An O atom (bonded to 2 In and 1 Ga; 3.36 Å from the defect) at interstitial H (charge -1; as H on metal; nearest metals In at 1.8 Å, Ga at 1.9 Å, Ga at 2.5 Å, Ga at 2.8 Å and In at 3.8 Å) in InGaZnO4 quenched into the amorphous state at 3 K ps⁻¹ was studied in r2SCAN (remark: such values missed their lab check; a learned potential made the glass; usually not the lowest form at this charge; includes a lasting rearrangement of the glass), where its ¹⁷O quadrupole coupling C_Q (eQV_zz/h) equals 5.31 MHz and its asymmetry ηQ of the quadrupole coupling tensor equals 0.55.